Calculated properties

According to DFT (PBE), MnFePt6 (P4/mmm) (biaxially strained by +2% in the (001) plane) has a volume per atom of 15.3 Å³/atom.